According to r2SCAN+rVV10, the reaction O-H* + O-W(NtBu)2(NMe2)* → (O)2W(NtBu)2* + HNMe2 (later ligand exchange; following O-H* + W(NtBu)2(NMe2)2 → O-W(NtBu)2(NMe2)* + HNMe2; the grafted W is bonded to one O of the surface) on amorphous SiO$_{2}$ surface with an OH density of 4.1 nm⁻² (cell cross-section 1.45 nm² parallel to the surface) (remark: may be largely strain; one patch of a glass that a learned potential made) has a length of the newly formed W-O bond in the product of 1.95 Å.

At the r2SCAN+rVV10 level, the reaction O-H* + W(NtBu)2(NMe2)2 → O-W(NtBu)2(NMe2)* + HNMe2 (first ligand exchange) on hydroxylated α-Al$_{2}$O$_{3}$(0001) with 15.3 bridging OH/nm² (cell cross-section 1.37 nm² parallel to the surface) (remark: other bonds change too) shows a length of the newly formed W-O bond in the product of 1.90 Å.